As2TeSe2 (space group R-3m), temperature: 600, doping: 20 by r2SCAN meta-GGA → complexity factor with 10²⁰ electrons per cm³ at 600 K 11.3, ratio of the best axis's peak power factor with electrons at 600 K to the worst axis's at that doping 2.7, complexity factor with 10²⁰ holes per cm³ at 600 K 8.8, ratio of the best axis's peak power factor with holes at 600 K to the worst axis's at that doping 1.6, two-signed Seebeck coefficient at 600 K -30 μV/K
Sn₂MgCaSr₂ (space group P4̄m2), temperature: 600, doping: 20 by r2SCAN meta-GGA → complexity factor with 10²⁰ electrons per cm³ at 600 K 2.4, ratio of the best axis's peak power factor with electrons at 600 K to the worst axis's at that doping 1.1, complexity factor with 10²⁰ holes per cm³ at 600 K 1.4, ratio of the best axis's peak power factor with holes at 600 K to the worst axis's at that doping 33.3, two-signed Seebeck coefficient at 600 K 130 μV/K